First-principles data

Calculations on hexagonal indium nitride (InN) [P63mc, No. 186] (wurtzite structure, in shear on (0001) along [1-100], other stresses relaxed) with DFT (r2SCAN) yield a true shear stress at a shear strain of 1.4% of 0.71 GPa, a true shear stress at a shear strain of 3.5% of 1.76 GPa, a true shear stress at a shear strain of 7% of 3.47 GPa, a true shear stress at a shear strain of 10.5% of 5.05 GPa, a true shear stress at a shear strain of 14% of 6.46 GPa and a true shear stress at a shear strain of 17.5% of 7.69 GPa.
With DFT (r2SCAN), we obtain for a periodically ordered alloy containing 1 Bi_As per 8 As lattice sites in gallium arsenide (GaAs) [F-43m, No. 216] (neutral Ga8As7Bi cell of symmetry F-43m, in shear on (111) along [11-2], other stresses relaxed) a true shear stress at a shear strain of 1.4% of 0.49 GPa, a true shear stress at a shear strain of 3.5% of 1.18 GPa, a true shear stress at a shear strain of 7% of 2.21 GPa, a true shear stress at a shear strain of 10.5% of 3.09 GPa, a true shear stress at a shear strain of 14% of 3.82 GPa and a true shear stress at a shear strain of 17.5% of 4.40 GPa.
Calculations on cubic scandium trialuminide (Al3Sc) [Pm-3m, No. 221] (L12 structure, under a constant hydrostatic pressure of 4 GPa, in shear on (111) along [11-2], other stresses relaxed, stress and strain counted from the hydrostatic state) with DFT-PBEsol yield a true shear stress at a shear strain of 1.4% of 1.21 GPa, a true shear stress at a shear strain of 3.5% of 2.91 GPa, a true shear stress at a shear strain of 7% of 5.26 GPa, a true shear stress at a shear strain of 10.5% of 6.79 GPa, a true shear stress at a shear strain of 12.2% of 7.18 GPa and a true shear stress at a shear strain of 14% of 7.32 GPa.
With DFT (r2SCAN), we obtain for tetragonal niobium phosphide (NbP) [I41md, No. 109] (NbAs-type structure, in shear on (001) along [110], other stresses relaxed) a true shear stress at a shear strain of 1.4% of 1.55 GPa, a true shear stress at a shear strain of 3.5% of 3.88 GPa, a true shear stress at a shear strain of 7% of 7.74 GPa, a true shear stress at a shear strain of 10.5% of 11.3 GPa, a true shear stress at a shear strain of 14% of 14.3 GPa and a true shear stress at a shear strain of 17.5% of 16.3 GPa.